Calculated properties

Q: What does r2SCAN+rVV10 give for zirconium titanium carbide (ZrTi2C3) (P-3m1, No. 164)?
A: The net moment is 0.00 μB per atom.

Task: estimate the r2SCAN+rVV10 result for Ho2Te5 (Cmcm) (remark: 4f moments left out).
Answer: net moment 0.00 μB per atom

Q: What does r2SCANh give for Ca3Mg3In3Si3SbAs2 (P31m, No. 157)?
A: The net moment is 0.00 μB per atom.

Q: What does r2SCAN meta-GGA give for strontium beryllium oxide (SrBe4O5) (C2, No. 5)?
A: The net moment is 0.00 μB per atom.

Q: What does r2SCAN+rVV10 give for barium palladium hafnium oxide (Ba2PdHfO6) (Fm-3m, No. 225)?
A: The net moment is 0.00 μB per atom.

Q: What does r2SCAN+rVV10 give for Ag3InSb2S6 (R3, No. 146)?
A: The net moment is 0.00 μB per atom.

Q: What does r2SCAN+rVV10 give for Mg4As2O (R-3, No. 148)?
A: The net moment is 0.00 μB per atom.

Q: What does r2SCAN+rVV10 give for RaLaSiO2N2H (Pnma, No. 62)?
A: The net moment is 0.00 μB per atom.

Task: estimate the r2SCAN+rVV10 result for K2AsP2 (Fmmm, No. 69).
Answer: net moment 0.00 μB per atom

Q: What does r2SCAN+U give for thallium tungsten oxide (Tl2WO6) (P321, No. 150)?
A: The net moment is 0.00 μB per atom.

Task: estimate the r2SCAN+rVV10 result for RbKBa4SbAsO2 (Pmma, No. 51).
Answer: net moment 0.00 μB per atom

Task: estimate the r2SCAN meta-GGA result for Bi3Ta4SbO16 (P2/c, No. 13).
Answer: net moment 0.00 μB per atom

Q: What does r2SCAN meta-GGA give for RbSc2B2O2 (P-3m1, No. 164)?
A: The net moment is 0.00 μB per atom.

Task: estimate the r2SCAN+rVV10 result for ZnGeF6 (R-3).
Answer: net moment 0.00 μB per atom

Task: estimate the r2SCAN+rVV10 result for barium ruthenium antimonide (Ba6RuSb2) (Fm-3m, No. 225).
Answer: net moment 0.00 μB per atom

Q: What does r2SCAN meta-GGA give for TiPd4In3 intermetallic (Pmmn, No. 59)?
A: The net moment is 0.00 μB per atom.

Q: What does revTPSS give for titanium tantalum nitride (TiTaN2) (R-3m, No. 166)?
A: The net moment is 0.00 μB per atom.

Q: What does r2SCAN meta-GGA give for uranium iron phosphide (UFe4P12) (Im-3, No. 204)?
A: The net moment is 0.12 μB per atom.
In the lab, it shows a saturation moment per atom of 0.112 μB (filled skutterudite, single crystal, 1.9 K, magnetisation reached at 3 T).

Q: What does r2SCAN meta-GGA give for rutile zinc fluoride (P4_2/mnm, No. 136)?
A: The net moment is 0.00 μB per atom.

Q: What does r2SCAN+rVV10 give for strontium platinum germanide (Sr2PtGe) (Amm2, No. 38)?
A: The net moment is 0.00 μB per atom.

Q: What does HSE06 hybrid DFT give for BeB2O4 (I-4)?
A: The net moment is 0.00 μB per atom.

Q: What does r2SCAN0 give for LiSr15(O2)16 (P1) (remark: the magnetic order is undecided)?
A: The net moment is 0.02 μB per atom.

Task: estimate the r2SCAN meta-GGA result for lanthanum silver tin sulfide (La3AgSnS7) (P6_3, No. 173).
Answer: net moment 0.00 μB per atom

Task: estimate the r2SCAN meta-GGA result for RbHfAsS (P2_1/c, No. 14).
Answer: net moment 0.00 μB per atom